First-principles data

At the r²SCAN molecular dynamics level, one impact of a neutral 25 eV Br atom on fluorinated monoclinic HfO2(-111), with 18.3 F per nm² (incident along the normal, on a line that passes 1.14 Å from F 1.0 Å above the top and 1.30 Å from Hf 0.5 Å below the top, slab at 0 K) (remark: one trajectory, not a mean) shows a greatest depth of the Br (below the host's highest atom, negative above it) of -0.36 Å, a closest approach of the projectile to any F atom of 1.75 Å, a closest approach of the projectile to any Hf atom of 1.96 Å, a closest approach of the projectile to any O atom of 2.18 Å, a greatest recoil energy of any of the slab's O atoms of 0.59 eV and a greatest recoil energy of any of the slab's Hf atoms of 3.86 eV.